Simulation summary

MACE-MPA-0 (machine-learned potential) predicts that V3Mn2Fe (#123) has an elastic modulus C44 of 88.34 GPa, a Poisson's ratio (Hill) of 0.308, an aggregate compressional wave velocity VP of 6.959 km/s, a polycrystalline transverse sound velocity of 3.664 km/s and a Debye temperature ΘD from the average sound velocity of 535.0 K.
optB88-vdW gives Na2Au2Se3S (Amm2) an electron effective mass m* of 0.64 m_e.
HSE06+D3 predicts that HfRuI6 (P-31m) has a calculated band gap Eg of 2.4 eV.
DFT-r2SCAN gives BaScTe3 (C2/m) (remark: doubtful: it relaxed to a cell whose proportions differ from the given one's by over 8%) a volume per atom of 38 Å3/atom.
r2SCAN-L gives Nb3WO8 (#221) (+2.4% [111] uniaxial strain) a calculated band gap Eg of 0.0 eV.
r2SCAN+rVV10 gives CuAu-I-type PtMn a total magnetic moment per atom of 0.0 Bohr magnetons per atom.
r2SCAN+D3(BJ) predicts that Ca2Ga2Se5 (#164) has an electron effective mass m* of 0.14 m_e.
DFT-r2SCAN predicts that AlPOTe2Se (P1) has an enthalpy of formation of -0.8 eV atom⁻¹.